{"formula": "Zr5WZn2", "sg": "No. 139", "case": "cell parameters taken from Ti5WZn2", "xc": "DFT-LDA", "density of states within about 0.2 eV of the Fermi level [states/eV per atom]": 0.823}
{"formula": "Hf2Ti2Al3", "sg": "P6/mmm", "case": "+3% uniaxial strain along [1-100], other dimensions held", "xc": "SCAN+rVV10", "computed band gap [eV]": 0.00}
{"formula": "Ga4SeS3", "sg": "No. 6", "xc": "rev-vdW-DF2", "volume [Å³ per atom]": 22.7}
{"formula": "Mn2CuAl2Ga", "sg": "No. 139", "xc": "PET-OMat-S (machine-learned potential)", "remark": "without LO-TO splitting", "top optical phonon [cm⁻¹]": 350}
{"formula": "HgCd3Se2Te2", "sg": "No. 156", "xc": "WC", "energy of formation [eV per atom]": -0.39}
{"formula": "CaNi3Si2", "sg": "No. 191", "xc": "rMS-RPBEl", "volume [Å³ per atom]": 14.0}
{"formula": "Zr4FePdP2", "sg": "No. 6", "xc": "PET-OMat-S (machine-learned potential)", "bulk modulus [GPa]": 138}
{"formula": "HfSeBr2", "sg": "No. 160", "xc": "vdW-DF2", "remark": "doubtful", "mean electron mass [electron masses]": 2.25}
{"formula": "TiNi2Pt", "sg": "No. 123", "xc": "optB88-vdW", "mean Fermi velocity [10⁵ m/s]": 2.312}
{"formula": "TaNb2Co2Al7", "sg": "Cm", "case": "+1.5% uniaxial strain along [010]", "xc": "MS2", "density of states within about 0.4 eV of the Fermi level [states/eV per atom]": 0.624}
{"formula": "LuYAsSb", "sg": "No. 160", "xc": "r2SCAN meta-GGA", "volume [Å³ per atom]": 26.3}
{"formula": "Ba6InBiSb", "sg": "P-6", "xc": "SevenNet-0 (machine-learned potential)", "energy of formation [eV per atom]": -0.79}